Q: What does GGA-PBE give for a two-dimensional crystal of tin(IV) oxide?
A: The average in-plane Young's modulus of the sheet is 108.0 N/m.

Task: estimate the r2SCAN+D3(BJ) result for a two-dimensional crystal of boron nitride.
Answer: average in-plane Young's modulus of the sheet 290.5 N/m

Q: What does LDA give for a two-dimensional crystal of BiSbSTe2?
A: The average in-plane Young's modulus of the sheet is 58.25 N/m.

Task: estimate the MACE-MPA-0 (machine-learned potential) result for a two-dimensional crystal of PbGeS2Se2.
Answer: average in-plane Young's modulus of the sheet 35.97 N/m

Task: estimate the GGA-PBEsol result for a two-dimensional crystal of MoSSe.
Answer: average in-plane Young's modulus of the sheet 123.2 N/m

Q: What does LDA give for a sheet of BiInSe3?
A: The average in-plane Young's modulus of the sheet is 64.49 N/m.

Task: estimate the RPBE result for a two-dimensional crystal of B3P2N.
Answer: average in-plane Young's modulus of the sheet 159.8 N/m

Q: What does GGA-PBEsol give for a two-dimensional crystal of SnSSe?
A: The average in-plane Young's modulus of the sheet is 65.47 N/m.

Q: What does PBE+D3(BJ) give for a two-dimensional crystal of lead tin arsenide (PbSnAs2)?
A: The average in-plane Young's modulus of the sheet is 54.30 N/m.

Task: estimate the GGA-PBE result for a sheet of TiSSe (remark: doubtful: differences from other cells or methods may come from unequal k-meshes, smearings or other settings).
Answer: average in-plane Young's modulus of the sheet 67.15 N/m

Task: estimate the GGA-PBE result for a two-dimensional crystal of boron monophosphide.
Answer: average in-plane Young's modulus of the sheet 137.1 N/m

Q: What does PET-MAD-S 1.6 (machine-learned potential) give for a two-dimensional crystal of molybdenum(IV) oxide?
A: The average in-plane Young's modulus of the sheet is 234.8 N/m.

Q: What does PET-OMat-S (machine-learned potential) give for a two-dimensional crystal of HfSSe?
A: The average in-plane Young's modulus of the sheet is 67.33 N/m.

Task: estimate the GGA-PBE result for a two-dimensional crystal of germanium.
Answer: average in-plane Young's modulus of the sheet 49.94 N/m

Q: What does GGA-PBEsol give for a two-dimensional crystal of zirconium trisulphide?
A: The average in-plane Young's modulus of the sheet is 88.50 N/m.

Q: What does r²SCAN give for a two-dimensional crystal of cadmium diiodide?
A: The average in-plane Young's modulus of the sheet is 24.30 N/m.